Crystal, Case, Method, Remark, Result
"N-substituted t-phase ZrO₂ (space group P42/nmc), 3.12% of anion sites N, 1.56% of O sites vacant for charge compensation", "constrained to polar-phase (111) (ε_biaxial = 0%), own most stable orientation, Zr₃₂O₆₁N₂ per cell", DFT (r2SCAN), the same calculation in r2SCAN+rVV10 missed its lab check, "direction-averaged clamped-strain static permittivity 49.2; static permittivity normal to the film at fixed strain, with its fourfold axis at about 55° to the film's normal 48.7; lowest principal static dielectric constant at constant strain 19.7; intermediate principal value of the clamped static dielectric tensor 62.8; largest principal static εr at constant strain 64.9"
"O vacancy with two H inside, in amorphous InGaZnO (cation ratio In:Ga:Zn = 2:3:1)", -, DD-PBE0, a learned potential made the glass; not checked against measurements; in r2SCAN it would probably ionise first at some sites, "site-to-site standard deviation of the lowest H hopping barrier, metal-to-metal hops, q = 0 0.54 eV"
HI/a-HfO₂ with 6.7 surface OH groups per nm², "coverage 0.84 per nm², reacted: split into I (on Hf) and H (on O), 1 I-H bond opened", r2SCAN+rVV10, "not checked against measurements; one small patch, and a learned potential made the glass; other products may be lower", adsorption energy of the reacted state relative to the gas-phase molecule (negative if exothermic) -1.54 eV
amorphous In-Ga-Zn-O (In:Ga:Zn = 4:2:3), "In atom (bonded to 6 O; 3.00 Å from the defect) at interstitial H (charge -1; as a hydroxyl; nearest metals In at 2.3 Å, Zn at 2.5 Å, In at 2.6 Å, Zn at 2.8 Å and In at 2.9 Å)", DFT (r2SCAN), "such values missed their lab check, which had only other elements; a learned potential made the glass; metals trap two of the electrons, and in HSE06 such forms are almost never as stable as charge +1; includes a lasting rearrangement of the glass; the sign means little, as η is near 1", nuclear quadrupole interaction constant C_Q(¹¹⁵In) 166 MHz; asymmetry ηQ of the quadrupole coupling tensor 0.96
"SiH4 adsorbed on dried amorphous SiO2, with strained, exposed Si and 1.4 free OH per nm²", "coverage 0.69 per nm², intact", r2SCAN+rVV10, "one small patch, and a learned potential made the glass; the surface is metastable, as it has a lower form; at best metastable, as a reacted form is lower in r2SCAN+rVV10", shortest adsorbate-surface Si(ads)···O(surf) contact (non-bonded) 3.11 angstrom; largest-magnitude change in Si-H bond length on adsorption (signed) 0.006 angstrom
gaseous SbH2Ph, -, PBE0-D3(BJ), -, "Sb-H bond distance, center to ligand 1.712 angstrom; Sb-C bond distance, center to ligand 2.146 angstrom; IAO partial charge of the central Sb atom 0.42 e; QTAIM atomic charge q(Sb) at the central atom 1.03 e"
pair of neutral Ar and Te atoms in vacuum, "state: lowest found, energy reference: free atoms", scalar-relativistic ωB97M-V, not checked against measurements, pair potential V(r) at r = 3.25 Å 0.066 eV; pair potential V(r) at r = 3.5 Å 0.008 eV
gas-phase reaction Hf(CH3)2Cp2 + Si(O)(OSiH3)3 → Hf(CH2)(CH3)Cp2 + Si(OH)(OSiH3)3, "second reactant: a molecular model of a non-bridging oxygen, which is an Si-O radical; surface modeled: silica", ωB97M-V//ωB97X-D3(BJ), not checked against measurements, "ΔH of reaction at 298 K -101.7 kJ mol⁻¹; reaction Gibbs free energy (T = 100 °C, p = 1 bar) -101.9 kJ mol⁻¹; reaction Gibbs free energy (T = 200 °C, p = 1 bar) -102.6 kJ mol⁻¹; reaction Gibbs free energy (T = 300 °C, p = 1 bar) -103.4 kJ mol⁻¹; reaction Gibbs free energy (T = 400 °C, p = 1 bar) -104.4 kJ mol⁻¹"
Se_S point defect in suspended monolayer 2H-MoS₂, -, r2SCAN+rVV10, not checked against measurements, neutral defect formation energy (solid selenium and α-sulfur references) 0.36 eV
"aqueous conversion of [Bi(C2H3N3)(H2O)7]³⁺ (square antiprismatic, singlet, ligand bound by 1 ring N, protonated at ring N) to [Bi(C2H3N3)(H2O)6]³⁺ (pentagonal bipyramidal, singlet, ligand bound by 1 ring N, protonated at ring N)", "balanced by liquid water; ligand, in any protonation state: 1,2,4-triazole", PBE0-D3(BJ)/SMD//B3LYP-D4 with no outer waters, not checked against measurements, standard-state Gibbs free energy change (25 °C) 13.3 kJ mol⁻¹
layered hexagonal (held flat) AlN with Lu on 33.3% of the cation sites, "clamped to the wurtzite phase's (0001) plane at -2% biaxial strain, one quasi-random Al32Lu16N48 cell", r2SCAN+rVV10, -, effective CN of Al 3.3; average bond distance of Al to its bonded neighbors 1.812 angstrom; effective CN of Lu 4.1; average bond distance of Lu to its bonded neighbors 2.107 angstrom; effective CN of N 2.9; average bond distance of N to its bonded neighbors 1.854 angstrom
clean Co(0001) compared with amorphous SiO₂ with an OH density of 4.1 nm⁻², "initial uptake of trimethylaluminium with no inhibitor, partial pressure of the precursor: 10 Pa", transition-state theory on optB88-vdW//r2SCAN+rVV10 (no better than guessing on published processes), "r2SCAN+rVV10 missed its lab check on sticking probabilities; first steps on ideal surfaces, not a film's selectivity; one patch of a glass that a learned potential made; the limits are for a further step that takes 1 s or no time; the slab has a lower form; this approach missed its lab check on selectivity; uptake on Co(0001) may be too high", "lower estimate of log10 of the relative uptake rate, Co(0001) vs. SiO₂, at T = 250 °C -3.0; lower estimate of log10 of the relative uptake rate, Co(0001) vs. SiO₂, at T = 350 °C -5.3; upper limit of the log10 uptake-rate ratio Co(0001)/SiO₂ at 250 °C 0.0; upper limit of the log10 uptake-rate ratio Co(0001)/SiO₂ at 350 °C 0.0"
single Al atom on suspended single-layer 1T-SnS₂ with one V_S in the top face, -, RPBE on r2SCAN+rVV10 geometries, the same calculation in r2SCAN+rVV10 missed its lab check; a site away from the opening is lower, "Eb at the lowest-energy site, relative to the free atom (positive = bound) 4.58 eV; energy of the lowest-energy site referenced to the adatom on the pristine sheet -1.39 eV"
"lutetium-doped Al₀.₇₅Sc₀.₂₅N, hexagonal BN-like polymorph with planarity enforced, 12.5% cation-site doping", "fully relaxed Al₃₀Sc₁₂Lu₆N₄₈ supercell, one special quasi-random structure", r2SCAN+rVV10, -, effective CN of N 4.4; average bond distance of N to its bonded neighbors 2.030 angstrom
SiHCl₃ + TiCl₄ → SiCl₄ + TiHCl₃ (gas-phase ligand exchange), -, ωB97X-D3(BJ), -, S(products) − S(reactants) at 298 K and 1 bar 1.7 J/(mol K); ΔZPVE from reactants to products -5.3 kJ mol⁻¹
the gas-phase dissociative ionization e⁻ + RhCp(cod) → RhCp + cod⁺ + 2 e⁻, "cod: 1,5-cyclooctadiene", r2SCAN-D4//ωB97X-D3(BJ), not checked against measurements, thermochemical threshold Eth(0 K) 12.16 eV
the gas-phase dissociation GeMe3(acac) → GeMe2(acac) + CH3, acac: acetylacetonato, PBE0-D3(BJ)//ωB97X-D3(BJ), not checked against measurements, bond dissociation energy (BDE) at 0 K 2.32 eV
amorphous InGaZnO4 (cooled at 3 K/ps), "O atom (neighbours Ga at 1.88 Å (which has 4 O), In at 2.13 Å (6 O), In at 2.15 Å (5 O); 2.44 Å from the defect) at an O vacancy holding one H (charge +1; as H on metal; the missing O was bonded to 3 In and 1 Zn; nearest metals In at 2.1 Å, In at 2.1 Å, In at 2.5 Å, Zn at 2.7 Å and Ga at 3.1 Å)", DFT (r2SCAN), "not checked against measurements; a learned potential made the glass; without the cell's charged background, about 0.2 eV higher per unit of positive charge; with the core hole its sign may differ", "initial-state O 1s core-level binding energy shift relative to the O average in the defect-free film 0.02 eV; O 1s binding energy shift in the initial-state approximation, relative to the same atom without the defect 0.48 eV"
SiCl₃OC(CH₃)(CHC(CH₃)(O)) on NiSi(111) terminated by both Ni and Si, -, rev-vdW-DF2, "this method missed its lab check on binding energies; a lower, chelated state may have been missed", adsorption free energy in the harmonic approximation at 200 °C and 10 Pa -0.60 eV; adsorption free energy in the harmonic approximation at 300 °C and 10 Pa -0.29 eV; adsorption free energy in the harmonic approximation at 400 °C and 10 Pa 0.02 eV
gas-phase dissociative electron attachment e⁻ + ZnEt(OiPr) → Zn(OiPr)⁻ + C2H5, -, PBE0-D3(BJ)//ωB97X-D3(BJ), not checked against measurements, thermochemical threshold Eth(0 K) 1.19 eV
O_i near the a-HfO₂/a-SiO₂ interface, "0.3 Å inside a-HfO₂ from interface 2, coordinated by 2 O (q = +2) or by 1 Hf and 1 Si (q = -2)", hybrid DFT (HSE06), one site in one model; the defect moves or rebonds away from this site; this method missed its lab check, "A_iso(17O) of the atom with the highest spin population, q = -1 -33.1 MHz"
polar orthorhombic (Pca21) ZrO₂ with Y on 6.25% of the cation sites and compensating vacancies on 1.56% of the O sites, "(001) film, in-plane biaxial strain -1%, a single quasi-random Zr₃₀Y₂O₆₃ configuration", r2SCAN+rVV10, -, effective CN of Y 6.4; average bond distance of Y to its bonded neighbors 2.252 angstrom; effective CN of Zr 6.7; average bond distance of Zr to its bonded neighbors 2.137 angstrom; effective CN of O 3.4; average bond distance of O to its bonded neighbors 2.140 angstrom
gas-phase reaction Al(EtCp)(CH3)2 → Al(CH3)3 + cyclo[C(CH2)CHCHCHCH], -, r2SCAN+rVV10//PBE0-D3(BJ), not checked against measurements, molar reaction enthalpy at 298 K 158.5 kJ mol⁻¹
"otherwise H-covered Si0.75Ge0.25(001)-2×1, strained to the lattice of Si (−1.0%)", "reaction SiH2Cl2(g) → SiH2Cl* + Cl* (dissociative adsorption) at the two atoms of one dimer (bare Si and bare Si), 2.36 nm² cell", rev-vdW-DF2//r2SCAN+rVV10, r2SCAN+rVV10 missed its lab check on barriers; one random arrangement of the alloy, "Ea (relative to the adsorbed state) 0.09 eV; relative energy of the transition state (zero = separated reactants) -0.28 eV; backward reaction barrier 1.91 eV; Ea,overall (largest energy increase from any state to a later one) 0.09 eV"